Computed values

compound & case & method & remark & nuclear quadrupole coupling constant C_Q of ¹⁷O [MHz] & quadrupolar asymmetry \\
\hline
InGaZnO₄ (amorphous, quench rate = 270 K/ps) & O atom (bonded to 2 In, 1 Ga and 1 Zn; 3.35 Å from the defect) at an O vacancy (charge +2; the missing O was bonded to 1 In, 1 Ga and 1 Zn; nearest metals Zn at 2.0 Å, In at 2.3 Å, Ga at 2.5 Å, Zn at 3.1 Å and In at 3.3 Å) & DFT-r2SCAN & such values missed their lab check; a learned potential made the glass; the sign means little, as η is near 1 & 0.97 & 0.94 \\